| Formula | Symmetry | Case | Method | Result |
|---|---|---|---|---|
| ScSCl | No. 59 | two-dimensional (2D) nanosheet, thickness 1 layer | HSE06+D3 | computed energy band gap 3.23 eV |
| γ-MnP4 | - | ruthenium atom occupying a manganese lattice site (site 2 of 2), 1 out of 8 | PBEsol+DMFT | largest persistent d-electron local moment in the paramagnet 0.742 μ_B; instantaneous d-shell moment (maximum over sites) 1.767 μ_B |
| Zr5Te6 | No. 164 | sodium atom occupying a zirconium lattice site (site 1 of 4), 1 out of 15 | r2SCAN | electronic DOS in a window of about ±0.4 eV centered on the Fermi energy 0.644 states/eV per atom |
| Cu3TaSSe3 | R3m | - | mBJ | mh* (harmonic average over directions) 0.782 mₑ |